Compound; Symmetry; System; Method; Result
CeAsO4F; Pnma; -; r2SCAN+rVV10; bulk elastic modulus 99 GPa
Ce2Rb2S5; Cmce; -; r2SCAN+rVV10; volume per atom 26.3 Å³/atom
Ga4GeSb2Te; I-4; -; hybrid DFT (HSE06); calculated band gap E_g 0.83 eV
Heusler InAu2Er; -; -; DFT (r2SCAN); formation energy per atom -0.78 eV atom⁻¹
Hg2KCl5; P2_1/m; -; G0W0 from r2SCAN (with r2SCAN's spin-orbit coupling added); "minimum vertical band gap from one-shot GW with spin-orbit coupling 5.02 eV; calculated E_g,dir − E_g (G0W0+SOC) 0.49 eV"
SnSeS; P2_1/c; -; r2SCAN+rVV10; formation energy per atom -0.38 eV atom⁻¹
ZrCu4Te4; P-43m; temperature: 300; Boltzmann equation in PET-MAD, on a structure that the potential relaxed and DFT didn't; "MLIP-BTE ⟨κ_lat⟩ at 300 K 3.72 W/(m K); maximum directional lattice thermal conductivity κ_lat at T = 300 K (BTE with MLIP force constants) 3.72 W/(m K); smallest eigenvalue of κ_lat (ML potential, phonon BTE, T = 300 K) 3.72 W/(m K); ratio of maximum to minimum directional lattice thermal conductivity at 300 K from the Boltzmann transport equation with a machine learning interatomic potential 1.00; isotopically pure mean κ_L at 300 K (MLIP, BTE) 3.75 W/(m K); phonon ⟨Γ/ω⟩ at 300 K (MLIP, BTE) 3.00 %"
Hf3BN2; Cmcm; -; DFT (r2SCAN); formation energy per atom -1.53 eV atom⁻¹
KNdS2O8; P-1; -; r2SCAN+rVV10; "modulus of rigidity 30 GPa; Young's modulus (Y) 77 GPa"
Y2B3C2; Cmmm; -; optB86b-vdW; magnetization M 0.00 μB per atom
W2Sr2N5; Ima2; -; hybrid DFT (HSE06); magnetization M 0.00 μB per atom
CuCoHf2Ge2; P3m1; -; DFT (r2SCAN); formation energy per atom -0.58 eV atom⁻¹